| Formula | Case | Method | Remark | Initial-state Hf 4f XPS shift produced by the defect at a single atomic site 3.4 Å from its center [eV] | Initial-state Ru 3d XPS shift produced by the defect at a single atomic site 3.4 Å from its center [eV] | Initial-state O 1s XPS shift produced by the defect at a single atomic site 3.5 Å from its center [eV] | Initial-state Ru 3d XPS shift produced by the defect at a single atomic site 3.5 Å from its center [eV] | Initial-state Ru 3d XPS shift produced by the defect at a single atomic site 3.7 Å from its center [eV] |
|---|---|---|---|---|---|---|---|---|
| Ru(0001)/a-HfO2/Ru(0001) | O vacancy (2.2 Å into the amorphous HfO2 from the electrode's outer plane; nearest its centre are O at 1.6 Å, Hf at 2.0 Å and O at 2.1 Å) in a stack | PBEsol on r2SCAN geometries | atoms' shifts narrowly missed their lab check; one small model of the interface; the stack has a lower, rebuilt form; includes a wider rearrangement of the stack | 0.06 | -0.04 | 0.16 | -0.16 | 0.03 |